The (100) surface of ZrSiS (P4/nmm) (12.4 Å film) was studied in r2SCAN, where its surface energy γ equals 1.71 J m⁻². a (110)-oriented B1 RbH surface (12.6 Å thick) was studied in MACE-MPA-0+D3(BJ) (machine-learned potential), where its surface energy γ equals 0.39 J m⁻². Within CHGNet 0.3.0 (machine-learned potential), a (112̄0)-oriented ordered InAs₀.₅Sb₀.₅ surface (P3m1) (6.7 Å thick) is found to have a surface energy γ of 0.13 J m⁻². Within LDA, the (110) surface of NaLiSiH6 (F-43m) (10.0 Å film) (remark: doubtful: it includes the strain energy of another functional's geometry) is found to have a surface energy γ of 0.48 J m⁻². Within PBEsol, a (100)-oriented marcasite-type OsSb₂ surface (11.9 Å thick) is found to have a surface energy γ of 2.08 J m⁻². Within PET-OMat-S (machine-learned potential), a (100)-oriented TaGa₂Al surface (I4̄m2) (7.6 Å thick) is found to have a surface energy γ of 1.64 J m⁻². The (100) face of argutite (GeO₂) (11.1 Å thick) was studied in PBEsol, where its surface energy γ equals 1.06 J m⁻². a (010)-oriented FeNiB₂ surface (Pmn2₁) (10.2 Å thick) was studied in LDA (remark: doubtful: it includes the strain energy of another functional's geometry), where its surface energy γ equals 3.00 J m⁻².